Task: estimate the r2SCAN+rVV10 result for BeZn₃Te₄ in I-42m (temperature: 300).
Answer: κ_L,c(300 K) from DFT (r2SCAN) + phonon BTE 15.14 W m-1 K-1

Task: estimate the r2SCAN+rVV10 result for Zn4Se3S in P-43m (temperature: 300, grain: 20).
Answer: κ_L,c(300 K) from DFT (r2SCAN) + phonon BTE 17.98 W m-1 K-1

Q: What does r2SCAN give for PbSrTeO₆ in P312 (temperature: 300)?
A: The κ_L,c(300 K) from DFT (r2SCAN) + phonon BTE is 3.46 W m-1 K-1.

Q: What does r2SCAN+rVV10 give for CdBeSe2 in I-42d (temperature: 300)?
A: The κ_L,c(300 K) from DFT (r2SCAN) + phonon BTE is 6.35 W m-1 K-1.

Task: estimate the r2SCAN+rVV10 result for CuGePS in Pca2₁ (temperature: 300).
Answer: κ_L,c(300 K) from DFT (r2SCAN) + phonon BTE 14.92 W m-1 K-1

Q: What does r2SCAN give for SnZrO₄ in P2/c (temperature: 300)?
A: The κ_L,c(300 K) from DFT (r2SCAN) + phonon BTE is 13.40 W m-1 K-1.

Task: estimate the r2SCAN result for ScAlO₃ (scandium aluminate) in R-3 (temperature: 300).
Answer: κ_L,c(300 K) from DFT (r2SCAN) + phonon BTE 15.26 W m-1 K-1

Q: What does r2SCAN+rVV10 give for SnCa₃Se₄ in R-3m (temperature: 300)?
A: The κ_L,c(300 K) from DFT (r2SCAN) + phonon BTE is 1.92 W m-1 K-1.

Q: What does r2SCAN give for Zn4TeSe3 in I-42m (temperature: 300)?
A: The κ_L,c(300 K) from DFT (r2SCAN) + phonon BTE is 12.54 W m-1 K-1.

Q: What does r2SCAN+rVV10 give for Mg₃TeSe₂ in Cmc2₁ (temperature: 300)?
A: The κ_L,c(300 K) from DFT (r2SCAN) + phonon BTE is 10.34 W m-1 K-1.

Task: estimate the r2SCAN result for AlGa₂N₃ in Cmc2₁ (temperature: 300).
Answer: κ_L,c(300 K) from DFT (r2SCAN) + phonon BTE 127.37 W m-1 K-1

Q: What does r2SCAN give for BiLa₃O₆ in P2₁/c (temperature: 300)?
A: The κ_L,c(300 K) from DFT (r2SCAN) + phonon BTE is 1.60 W m-1 K-1.

Q: What does r2SCAN give for ZnHg₂S₃ in Cc (temperature: 300)?
A: The κ_L,c(300 K) from DFT (r2SCAN) + phonon BTE is 0.75 W m-1 K-1.

Q: What does r2SCAN give for LiGe₃SbTe₅ in Cm (temperature: 300)?
A: The κ_L,c(300 K) from DFT (r2SCAN) + phonon BTE is 0.74 W m-1 K-1.

Q: What does r2SCAN+rVV10 give for Sc₂CaTe₄ in C2/m (temperature: 300)?
A: The κ_L,c(300 K) from DFT (r2SCAN) + phonon BTE is 3.80 W m-1 K-1.

Q: What does r2SCAN+rVV10 give for In₂Te₂S in Cc (temperature: 300)?
A: The κ_L,c(300 K) from DFT (r2SCAN) + phonon BTE is 2.67 W m-1 K-1.